First-principles data

formula & space group & system & theory & remark & mean Fermi velocity [10⁵ m/s] \\
\hline
ZrTiN$_2$ & P-6m2 & -0.75% biaxial strain in the (0001) plane & r2SCAN meta-GGA & doubtful & 4.231 \\